## tetragonal YNiCuSi2 (space group I-4m2)
r²SCAN results
G-modulus: 77 GPa
tensile modulus: 195 GPa

## HoOCl (space group P4/nmm)
r2SCAN+rVV10 results
G-modulus: 44 GPa
tensile modulus: 114 GPa

## rhombohedral Rb2Sr(TeO3)2 (space group R-3m)
r2SCAN+rVV10 results
G-modulus: 15 GPa
tensile modulus: 40 GPa

## ScCrF6 (space group P21/c)
r2SCAN+U results
G-modulus: 33.5 GPa
tensile modulus: 65 GPa